hexagonal Zr$_{4}$RuAlC$_{2}$ in No. 187 | PET-MAD-S 1.6 (machine-learned potential) (remark: without LO-TO splitting) | top zone-centre optical mode: 525 cm-1
HfNb3Si2C6 in P3m1 | PET-MAD-S 1.6 (machine-learned potential) | bulk modulus B$_{0}$: 187 GPa
tetragonal Lu$_{4}$CGa$_{2}$ in No. 139 | SevenNet-0 (machine-learned potential) | volume: 23.0 Å³ per atom
rhombohedral HfAuF$_{6}$ in No. 148 | TASK | calculated band-gap energy: 0.00 eV
orthorhombic ordered Sn$_{0.5}$Ge$_{2.5}$Pb in No. 25, -2.25% [001] uniaxial strain, lateral dimensions fixed | HSE | calculated band-gap energy: 0.00 eV
trigonal TiNb$_{3}$S$_{4}$Se$_{4}$ in No. 156, pressure: 1.5 GPa | HSE06+D3(BJ) | calculated band-gap energy: 0.00 eV
Mg2AgAl in P63/mmc, on the lattice of Mg2CuAl | GGA-PBEsol | electronic density of states near the Fermi level (within about 0.2 eV): 0.282 states/eV per atom
TiFeN in P4/nmm, spins up-up-down-down | sX-LDA | maximum spin magnetic moment on a single atom: 3.671 μ_B
monoclinic PdCu$_{4}$ in No. 12 | EAM (force field) | bulk modulus B$_{0}$: 126 GPa
orthorhombic Mn$_{3}$CuPtNi$_{7}$ in No. 47 | GGA-PBEsol | aggregate compressional wave velocity V$_{P}$: 5.720 km/s | isotropic aggregate V$_{S}$: 3.108 km/s | Debye temperature (elastic): 459.6 K
WMo2Se6 in P-6m2, -3% biaxial strain in the (0001) plane | PBEsol+DMFT | largest persistent d-electron local moment in the paramagnet: 0.000 μ_B | highest instantaneous on-site magnetic moment of the d electrons: 1.740 μ_B
cubic KBaP in No. 216 | LDA | ΔE$_{f}$: -0.74 eV per atom